Calculated properties

r2SCAN run on antifluorite Mg2Ge finished: net magnetization = 0.00 μ_B/atom
r2SCAN run on Ca3SnSe4 (calcium tin selenide) (#65) finished: net magnetization = 0.00 μ_B/atom
HSE06 run on Cu2ZrSe3 (copper zirconium selenide) (#12) finished: net magnetization = 0.00 μ_B/atom
r2SCAN run on Ba24RhSn7O40 (barium rhodium tin oxide) (#82) finished: net magnetization = 0.04 μ_B/atom
HSE06 run on NaFeSnO4 (sodium iron tin oxide) (#26) finished: net magnetization = 0.71 μ_B/atom
r2SCAN run on BaGeN (#129) finished: net magnetization = 0.00 μ_B/atom
r2SCAN+U run on SrNi2(AsO4)2 (I41cd) finished: net magnetization = 0.00 μ_B/atom
r2SCAN run on HfTiRe (P4/nmm) finished: net magnetization = 0.00 μ_B/atom
r2SCAN run on NiPdSi2 (P21/m) finished: net magnetization = 0.00 μ_B/atom
HSE06 run on GePN3 (Cc) finished: net magnetization = 0.00 μ_B/atom
r2SCAN run on KBaIr intermetallic (#129) (remark: the magnetic order is undecided) finished: net magnetization = 0.17 μ_B/atom
HSE06 run on Bi3In5S12 (bismuth indium sulfide) (#2) finished: net magnetization = 0.00 μ_B/atom
r2SCAN run on Pd6AuZn (Fm-3m) finished: net magnetization = 0.00 μ_B/atom
r2SCAN+rVV10 run on Bi5Ga2O12 (bismuth gallium oxide) (#12) (remark: the magnetic order is undecided) finished: net magnetization = 0.05 μ_B/atom
r2SCAN+rVV10 run on YCoZn11 (C2/m) finished: net magnetization = 0.00 μ_B/atom
r2SCAN+rVV10 run on PaB12 (protactinium boride) (#225) finished: net magnetization = 0.00 μ_B/atom
r2SCAN+rVV10 run on Ba2P2S5 (Pca21) finished: net magnetization = 0.00 μ_B/atom
r2SCAN+rVV10 run on Fe3Al2Ge (iron aluminum germanide) (#194) finished: net magnetization = 0.00 μ_B/atom
r2SCAN+rVV10 run on Sr3Ir (Cmcm) finished: net magnetization = 0.00 μ_B/atom
HSE06 run on Pb8Ti7NbO24 (lead titanium niobium oxide) (#221) finished: net magnetization = 0.01 μ_B/atom
r2SCAN+rVV10 run on MoSi2-type AlAu2 finished: net magnetization = 0.00 μ_B/atom
r2SCANh run on Pb24ZrTi7O40 (lead zirconium titanium oxide) (#1) finished: net magnetization = 0.00 μ_B/atom
r2SCAN run on ZnAu3 (R2) finished: net magnetization = 0.00 μ_B/atom
r2SCAN+rVV10 run on Na2Cd3Cl8 (sodium cadmium chloride) (#166) finished: net magnetization = 0.00 μ_B/atom
r2SCAN run on monoclinic Gd2O3 (#12) finished: net magnetization = 0.00 μ_B/atom
r2SCAN run on BaCu2Sn2 intermetallic (#129) finished: net magnetization = 0.00 μ_B/atom
r2SCAN+rVV10 run on ordered Mg0.2Zn0.8O (#87) finished: net magnetization = 0.00 μ_B/atom
LDA run on HfZr2O (hafnium zirconium oxide) (#15) finished: net magnetization = 0.00 μ_B/atom
r2SCAN run on Sc3As2 (scandium arsenide) (#62) (remark: the magnetic order is undecided) finished: net magnetization = 0.17 μ_B/atom
r2SCAN+U run on Mg2MnWO6 (magnesium manganese tungsten oxide) (#146) finished: net magnetization = 0.00 μ_B/atom
r2SCAN+rVV10 run on LaAuGe (P63mc) finished: net magnetization = 0.00 μ_B/atom
r2SCAN run on Sc6Pd7Al16 (Fm-3m) (remark: the magnetic order is undecided) finished: net magnetization = 0.12 μ_B/atom